Computed values

| Formula | Space group | Case | Theory | Remark | Result |
|---|---|---|---|---|---|
| PdAu5Ag4 | Cmmm | - | r2SCAN | doubtful: two programs disagree under PBEsol | calculated density 14.79 g cm⁻³ |
| TeAsBr | P3m1 | - | LDA | doubtful: it includes the strain energy of another functional's geometry | formation energy from the elements -0.4 eV atom⁻¹ |
| Ag2ZnGeS2Se2 | Fmm2 | keeping the Ag2CdGeS2Se2 lattice | evGW0@r2SCAN | - | calculated minimum direct energy gap 0.875 eV |
| Fe3CoPt2 | P2/m | -2.4% biaxial strain in the (010) plane | PBEsol+SOC | - | calculated energy band gap 0.0 eV |
| SiI3F | Pnma | at 4.5 GPa | r2SCAN+D3(BJ) | doubtful | hole effective mass (harmonic mean over directions) 0.841 m_e |
| α-lithium nitride | - | -1% isotropic strain within the (0001) plane | AM05 | - | lowest optical phonon frequency at Γ (imaginary shown as negative) -100.5 cm^-1 |
| PbGe2SeTe2 | I4/mmm | - | MACE-MPA-0 (machine-learned potential) | - | formation energy from the elements -0.2 eV atom⁻¹ |
| Fe2Pt5Ni3 | C2/m | +2% uniaxial deformation along [010] | EAM (force field) | - | mean atomic volume 13 Å³ per atom |
| CsRhSe2 | R-3m | - | HSE06 | - | calculated minimum direct energy gap 1.781 eV |
| Sc2AlNbO7 | Cm | - | PBEsol | - | mean atomic volume 13 Å³ per atom |
| Fe2Co5Ni5 | C2/m | ε_biax = +1% in the (010) plane, all other strains zero | r2SCAN | - | DOS near E_F (about ±0.4 eV) 0.819 states/eV per atom; spin polarization near the Fermi level -67.04 %; highest spin moment of any atom 3.025 Bohr magnetons |
| AuInO2 | R-3m | - | LDA | without LO-TO splitting | highest-frequency Γ mode without LO–TO splitting 645 cm^-1 |